{"compound": "bare Cu(111)", "system": "reaction [C5H7N2]* + Ru(tmm)(CO)3 → [C5H7N2]Ru(tmm)(CO)2* + CO (Ru(tmm)(CO)3 = tricarbonyl(trimethylenemethane)ruthenium) at a full inhibitor layer of 1,3-dimethylimidazol-2-ylidene (bound by IMe → C5H7N2* + ½ H2; 3.4 per nm²), less one molecule per cell,, 1.48 nm² cell, gas at 10 Pa", "method": "transition-state theory on r2SCAN+rVV10", "remark": "not checked against measurements; from a constrained structure, not a true saddle; with estimated vibrations", "log10 of the attempt frequency for reaction from the adsorbed state in s⁻¹ at 250 °C": 12.6, "lg(k/s⁻¹) for the reaction starting from the adsorbed state, 250 °C": -18.1}
{"compound": "clean W(110)", "system": "reaction SiMe2(tBu)(NMe2) → SiMe2(tBu)* + NMe2* (SiMe2(tBu)(NMe2) = (tert-butyl)(dimethylamino)dimethylsilane), 1.13 nm² cell, gas at 10 Pa", "method": "transition-state theory on r2SCAN+rVV10", "remark": "this method missed its lab check on sticking probabilities; with estimated vibrations", "log10 of the attempt frequency for reaction from the adsorbed state in s⁻¹ at 250 °C": 12.5, "lg(k/s⁻¹) for the reaction starting from the adsorbed state, 250 °C": 5.8}